First-principles data

## Cu2 Hf1 Li2 S4 (C2/m)
r²SCAN results
distance between the nearest copper and sulfur atoms: 2.26 Å
distance between the nearest lithium and sulfur atoms: 2.52 Å
distance between the nearest hafnium and sulfur atoms: 2.56 Å